Calculated properties

Cu1 K1 O2 Rb2 in I4/mmm by SevenNet-l3i5 (machine-learned potential) → elastic tensor component C44 3.39 GPa, polycrystalline Poisson's ratio ν (Hill average) 0.372, polycrystalline longitudinal sound velocity 3.431 km/s, transverse elastic wave velocity in the polycrystal 1.550 km/s, elastic Debye temperature θD 179.7 K
Y4TeSe3At4 in Cm by optB86b-vdW (remark: doubtful: it includes the strain energy of another functional's geometry) → heat of formation -1.56 eV/atom
MgZr3 in I4/mmm, +1.5% biaxial strain in the (001) plane by DFT (PBEsol) (remark: without LO-TO splitting) → maximum zone-center phonon frequency (no LO-TO splitting) 261 1/cm
Hf1 Se6 Ti1 Zr1 in P312, under 2 GPa by r²SCAN+D3(BJ) → cell volume per atom 23.0 Å³/atom
Mo2 Pd1 V3 in P4/mmm by PET-MAD-S 1.6 (machine-learned potential) → isotropic shear modulus μ (Hill approximation) 84.69 GPa, polycrystalline Young's modulus (Hill) 220.0 GPa, elastic tensor component C11 298.9 GPa, elastic tensor component C12 139.1 GPa, elastic tensor component C13 115.6 GPa, elastic tensor component C33 301.1 GPa
GeS2 in P63/mmc by optB88-vdW (remark: doubtful: it includes the strain energy of another functional's geometry) → ΔE relative to I4̄2d 411.3 meV atom⁻¹
Ag1 Cu2 Pt1 in Ama2 by PET-MAD-S 1.6 (machine-learned potential) → bulk modulus B0 145 GPa
Nb1 O8 Sc1 Zr2 in I4̄ by SevenNet-0+D3(BJ) (machine-learned potential) → cell volume per atom 11.2 Å³/atom